DFT results

interstitial In near the interface of amorphous HfO2 on amorphous In3GaZn2O8, 2.3 Å into the amorphous In3GaZn2O8 from interface 1, bonded to 5 O at charge +3, bonded to 1 In + 4 O at charge +1 / HSE06 hybrid DFT (remark: one site in one model; shallow levels aren't counted; includes a wider rearrangement of the stack) / stable defect charge from VBM to CBM of amorphous In3GaZn2O8 3 e